Simulation summary

Task: estimate the rev-vdW-DF2 result for adsorbed Ta(CH3O)4N on ε-TaN(10-11) (N termination) (remark: this method missed its lab check).
Answer: formation energy (against Ta(s), CH4(g), H2O(g), NH3(g) and H2(g)) -3.34 eV

Task: estimate the optB88-vdW//rev-vdW-DF2 result for Si-terminated hexagonal MoSi2(10-11) with adsorbed PH2 (remark: the same calculation in rev-vdW-DF2 missed its lab check; the surface itself rearranges).
Answer: formation energy (against PH3(g) and H2(g)) -1.44 eV

Task: estimate the DFT (r2SCAN) result for an interstitial N2 molecule in amorphous In-Ga oxide (In:Ga = 2:1) (at a site beside a void where it rests at charge 0 as an N2 molecule, with N bonded to no metal, and N bonded to In at 2.48 Å, Fermi level at the conduction band minimum, against N2 gas) (remark: a learned potential made the glass; not checked against measurements; without dispersion; one site in one model).
Answer: formation energy (charge 0) 2.33 eV

Q: What does hybrid DFT (HSE06) give for fluorine substituting for oxygen in amorphous InGaZnO4 (on a threefold O site with In neighbors at 2.05, 2.06 and 2.12 Å in the pristine host, Fermi energy at the conduction band edge, with respect to ½F2 and ½O2) (remark: a learned potential made the glass; not checked against measurements; one site in one model)?
A: The formation energy (charge +1) is -0.74 eV.

Q: What does hybrid DFT (HSE06) give for the N dopant at the O site of amorphous In-Zn-O with cation ratio In:Zn = 1:2 (for EF at the conduction band minimum and ½N2 and ½O2 reservoirs, at the oxygen site formerly bound to zinc at 1.95 and 2.03 Å and indium at 2.12 and 2.51 Å) (remark: a learned potential made the glass; not checked against measurements, and a related check on crystals missed; one site in one model)?
A: The formation energy (charge -1) is 4.25 eV.

Q: What does RPBE//rev-vdW-DF2 give for Rh(211) with adsorbed cyclo-BBB (remark: the same calculation in rev-vdW-DF2 missed its lab check)?
A: The formation energy (against BH3(g) and H2(g)) is -3.30 eV.

Q: What does rev-vdW-DF2 give for surface-bound C2H5 on silicon-terminated tetragonal WSi2(112) (remark: this method missed its lab check)?
A: The formation energy (against CH4(g) and H2(g)) is 0.16 eV.

Task: estimate the r2SCAN+rVV10//rev-vdW-DF2 result for Co(CH2CHCH)(CO)3(ads) on (Co,Si)-terminated CoSi(100) with CO(ads) already present at 3.8 nm⁻² (supercell area of 1.56 nm²) (remark: the same calculation in rev-vdW-DF2 missed its lab check on clean surfaces; the slab's lower magnetic state isn't used).
Answer: formation energy (against Co(s), CH4(g), H2O(g) and H2(g)) 7.98 eV and change in adsorption energy from the clean surface (positive if weaker) -0.07 eV

Task: estimate the DD-PBE0 result for interstitial O in amorphous In-Zn oxide (In:Zn = 1:3) (at a site where it rests at charge 0 as a peroxide ion, with O bonded to Zn at 1.98 Å, In at 2.18 Å, and O bonded to Zn at 1.94 Å, Zn at 2.08 Å, In at 2.27 Å, Fermi level at the conduction band minimum, against ½O2) (remark: a learned potential made the glass; not checked against measurements, and a related check on crystals missed; a single hole may be bound too weakly; one site in one model).
Answer: formation energy (charge -1) 0.29 eV

Q: What does optB88-vdW//rev-vdW-DF2 give for CHCHCCH2O(ads) on Ru(10-15) (remark: the same calculation in rev-vdW-DF2 missed its lab check)?
A: The formation energy (against CH4(g), H2O(g) and H2(g)) is 2.94 eV.

Task: estimate the DFT (r2SCAN) result for interstitial H near the SiO2/Si(110) interface (0.0 Å into the Si from interface 2, bonded to 1 O at charge +1, bonded to 1 Si at charge -1, Fermi level at the VBM of Si, against H2 molecules) (remark: one site in one model; not checked against measurements).
Answer: formation energy (charge -1) 1.74 eV

Task: estimate the optB88-vdW//rev-vdW-DF2 result for SiH2Cl adsorbed on Ni-terminated δ-Ni2Si(100) (axes b < a < c) (remark: the same calculation in rev-vdW-DF2 missed its lab check).
Answer: formation energy (against SiH4(g), HCl(g) and H2(g)) -2.51 eV

Task: estimate the hybrid DFT (HSE06) result for self-trapped holes (a peroxide at charge +2) in amorphous In-Ga-Zn oxide (In:Ga:Zn = 1:3:6) (on atoms within a few Å of an O site at the top of the valence band, originally bonded to Zn at 1.87 Å, Zn at 1.91 Å, Zn at 1.92 Å, Fermi level at the conduction band minimum, against the perfect film) (remark: a learned potential made the glass; not checked against measurements, and a related check on crystals missed; a single hole may be bound too weakly; one site in one model).
Answer: formation energy (charge +1) 2.13 eV

Q: What does RPBE//rev-vdW-DF2 give for AlH(acac) adsorbed on Al/Ir-terminated IrAl(110) (acac: acetylacetonate) (remark: the same calculation in rev-vdW-DF2 missed its lab check; a bond is so stretched that an adsorbate may be little more than its pieces)?
A: The formation energy (against Al(s), CH4(g), H2O(g) and H2(g)) is 2.72 eV.

Q: What does optB88-vdW//rev-vdW-DF2 give for CH3N(ads) on Mo(110) (remark: the same calculation in rev-vdW-DF2 missed its lab check)?
A: The formation energy (against CH4(g), NH3(g) and H2(g)) is -0.73 eV.

Q: What does hybrid DFT (HSE06) give for interstitial H near the Si4O5N2/Si(001) interface (2.5 Å into the Si from interface 2, bonded to 2 Si at charge +1, bonded to 1 Si at charge -1, Fermi level at the VBM of Si, against H2 molecules) (remark: one site in one model; its depth differs with its charge; not checked against measurements)?
A: The formation energy (charge +1) is 0.53 eV and the formation energy (charge -1) is 1.97 eV.

Task: estimate the r2SCAN+rVV10//rev-vdW-DF2 result for OSiO adsorbed on Al-terminated RuAl(100) (remark: the same calculation in rev-vdW-DF2 missed its lab check).
Answer: formation energy (against H2O(g), SiH4(g) and H2(g)) -2.95 eV

Q: What does r2SCAN+rVV10//rev-vdW-DF2 give for CHCO(ads) on Pt(111) (remark: the same calculation in rev-vdW-DF2 missed its lab check)?
A: The formation energy (against CH4(g), H2O(g) and H2(g)) is 2.61 eV.

Q: What does rev-vdW-DF2 give for adsorbed SiHCl2 on Co/Si-terminated CoSi2(110) (remark: this method missed its lab check)?
A: The formation energy (against HCl(g), SiH4(g) and H2(g)) is -2.64 eV.

Task: estimate the rev-vdW-DF2 result for atomic H adsorbed on Ir(111) precovered with 5.6 CO per nm² (1.61 nm² cell) (remark: this method missed its lab check on clean surfaces).
Answer: formation energy (against H2(g)) -0.44 eV

Task: estimate the HSE06 (relaxed in HSE06) result for an interstitial N2 molecule in amorphous In-Ga-Zn oxide (In:Ga:Zn = 1:4:1) (at a void-edge site hosting molecular N2 at q = 0, one N coordinated to Zn at 2.44 Å, the other not metal-coordinated, EF = EC, N2 gas reference) (remark: a learned potential made the glass; not checked against measurements; without dispersion; one site in one model).
Answer: formation energy (charge 0) 1.11 eV

Task: estimate the r2SCAN+rVV10//rev-vdW-DF2 result for OH adsorbed on Mo/N-terminated β-Mo2N(001) (remark: the same calculation in rev-vdW-DF2 missed its lab check).
Answer: formation energy (against H2O(g) and H2(g)) -1.10 eV

Q: What does RPBE//rev-vdW-DF2 give for Al(N(CH3)2) adsorbed on Al/Ni-terminated NiAl(110) precovered with 7.5 Cl per nm² (supercell area of 0.94 nm²) (remark: the same calculation in rev-vdW-DF2 missed its lab check on clean surfaces)?
A: The formation energy (against Al(s), CH4(g), NH3(g) and H2(g)) is 1.12 eV and the change in adsorption energy from the clean surface (positive if weaker) is -0.29 eV.

Task: estimate the rev-vdW-DF2 result for HCO adsorbed on the Si-terminated NiSi2(111) surface (remark: this method missed its lab check).
Answer: formation energy (against CH4(g), H2O(g) and H2(g)) 1.69 eV